Simulation summary

Calculations on Ag₃₂Sn₇RuSe₃₂ in Cm with r2SCAN+rVV10 yield a bulk modulus B of 41 GPa. With r2SCAN meta-GGA, we obtain for Nb₂CP in P6₃/mmc a bulk modulus B of 233 GPa. With r2SCAN meta-GGA, we obtain for La₂GeS in I4₁/amd a bulk modulus B of 66 GPa. With r2SCAN meta-GGA, we obtain for GdMg in P4/mmm a bulk modulus B of 41 GPa. Calculations on MgNi₆Ga₆ in Immm with r2SCAN meta-GGA yield a bulk modulus B of 147 GPa. With r2SCAN+rVV10, we obtain for InBr in Cmcm a bulk modulus B of 21 GPa. With r2SCAN+rVV10, we obtain for La4As3 in I-43d a bulk modulus B of 68 GPa. Calculations on trigonal Rb₂GeF₆ with r2SCAN meta-GGA yield a bulk modulus B of 30 GPa.